Computed values

In3Sr (No. 221) by r²SCAN → lowest zone-center optical phonon frequency 54 cm⁻¹, maximum zone-center phonon frequency without the nonanalytic correction 140 cm⁻¹
LiAlS2 (Pna21) by r2SCAN+rVV10 → lowest zone-center optical phonon frequency 96 cm⁻¹, frequency of the highest optical mode at the Γ point (LO–TO splitting included) 532 cm⁻¹, mean wavenumber of the polar vibrational modes 387 cm⁻¹